DFT results

According to r2SCAN, Ge(TeO3)2 [P21/c, #14] has a tellurium 5p occupation number per atom of 1.9, a VBM-referenced center of mass of the occupied Te 5p partial DOS of -3.70 eV, an oxygen 2p occupation number per atom of 5.0 and a VBM-referenced center of mass of the occupied O 2p partial DOS of -2.32 eV.
At the r2SCAN level, Y3Pd3InAl2 [Amm2, #38] shows an unscreened Drude ħω_p of 4.25 eV, a minimum principal-axis bare plasma energy ħω_p,min of 3.44 eV, a lowest plasmon frequency of 13.17 eV, a plasmonic figure of merit −ε′/ε″ at 633 nm of 0.06, a fraction of incident sunlight absorbed by an opaque specimen of 42 % and a T_lum (film thickness 10 nm) of 31 %.